| compound | space group | functional | result |
|---|---|---|---|
| CoC2N4H2 | Pnnm | r²SCAN | nearest neighbours (N–H) 1.02 Å; nearest neighbours (C–N) 1.17 Å; nearest neighbours (Co–N) 2.05 Å |
| Ag2ZnCoF6 | P21/c, No. 14 | r2SCAN+U | nearest neighbours (Zn–F) 2.03 Å; nearest neighbours (Co–F) 2.04 Å; nearest neighbours (Ag–F) 2.40 Å |
| Y4InN3 | P63/mmc | r²SCAN | nearest neighbours (Y–N) 2.37 Å; nearest neighbours (Y–In) 3.32 Å |
| ScPoI | Pmmn, No. 59 | r2SCAN+rVV10 | nearest neighbours (Sc–I) 2.90 Å; nearest neighbours (Sc–Po) 2.99 Å |
| V8Ga | I4/mmm, No. 139 | r²SCAN | nearest neighbours (V–V) 2.53 Å; nearest neighbours (V–Ga) 2.64 Å |
| CdHClF2 | P21/m, No. 11 | r2SCAN+rVV10 | nearest neighbours (H–F) 0.99 Å; nearest neighbours (Cd–F) 2.26 Å; nearest neighbours (Cd–Cl) 2.71 Å |
| NbIr4Al5 | P4/mmm, No. 123 | r²SCAN | nearest neighbours (Ir–Al) 2.58 Å; nearest neighbours (Nb–Al) 2.85 Å |
| RaGaSnH | P3m1, No. 156 | r2SCAN+rVV10 | nearest neighbours (Ga–H) 1.71 Å; nearest neighbours (Ga–Sn) 2.73 Å; nearest neighbours (Ra–H) 2.73 Å |
| CuCr2O6 | P-1, No. 2 | r2SCAN+U | nearest neighbours (Cr–O) 1.61 Å; nearest neighbours (Cu–O) 1.92 Å |
| La2Ag3Al4Sn | P-4m2, No. 115 | r²SCAN | nearest neighbours (Ag–Al) 2.51 Å; nearest neighbours (Al–Sn) 2.76 Å; nearest neighbours (La–Al) 3.38 Å |
| NiAgSb4 | P21/c, No. 14 | r²SCAN | nearest neighbours (Ni–Sb) 2.54 Å; nearest neighbours (Ag–Sb) 2.77 Å |
| Zr3CoAl3Sn2 | P-62m, No. 189 | r²SCAN | nearest neighbours (Co–Al) 2.54 Å; nearest neighbours (Zr–Co) 2.59 Å; nearest neighbours (Al–Sn) 2.81 Å |
| CaRhZn2Ga | Imm2, No. 44 | r²SCAN | nearest neighbours (Rh–Ga) 2.48 Å; nearest neighbours (Zn–Zn) 2.50 Å; nearest neighbours (Ca–Zn) 3.10 Å |
| Zr2Pt9Ag | P4/mmm, No. 123 | r²SCAN | nearest neighbours (Zr–Pt) 2.77 Å; nearest neighbours (Pt–Pt) 2.82 Å; nearest neighbours (Pt–Ag) 2.83 Å |
| FeCu5Ga2 | P4/mmm | r²SCAN | nearest neighbours (Cu–Cu) 2.55 Å; nearest neighbours (Cu–Ga) 2.55 Å; nearest neighbours (Fe–Cu) 2.58 Å |
| FeNi | Pmma, No. 51 | r²SCAN | nearest neighbours (Fe–Ni) 2.47 Å |
| TaCoAl2 | P4/mmm | r²SCAN | nearest neighbours (Co–Al) 2.44 Å; nearest neighbours (Ta–Ta) 2.86 Å |
| WRuB | C2/m | r²SCAN | nearest neighbours (B–B) 1.79 Å; nearest neighbours (Ru–B) 2.20 Å; nearest neighbours (W–B) 2.28 Å |
| MgP2 | P21/c | r²SCAN | nearest neighbours (P–P) 2.19 Å; nearest neighbours (Mg–P) 2.52 Å |
| Sc4RhPt2 | R-3m, No. 166 | r²SCAN | nearest neighbours (Sc–Pt) 2.78 Å; nearest neighbours (Sc–Rh) 2.81 Å |
| RhPdPt2 | P4/mmm, No. 123 | r²SCAN | nearest neighbours (Rh–Pt) 2.73 Å; nearest neighbours (Pd–Pd) 2.75 Å |
| NaEuBO3 | C2/m, No. 12 | r²SCAN | nearest neighbours (B–O) 1.38 Å; nearest neighbours (Na–O) 2.25 Å; nearest neighbours (Eu–O) 2.54 Å |
| ScPSe3S | P-1, No. 2 | r2SCAN+rVV10 | nearest neighbours (P–S) 2.01 Å; nearest neighbours (P–Se) 2.21 Å; nearest neighbours (Sc–S) 2.55 Å |
| Ti10Sn6Sb | P-31m, No. 162 | r²SCAN | nearest neighbours (Ti–Sb) 2.67 Å; nearest neighbours (Ti–Ti) 2.79 Å; nearest neighbours (Ti–Sn) 2.82 Å |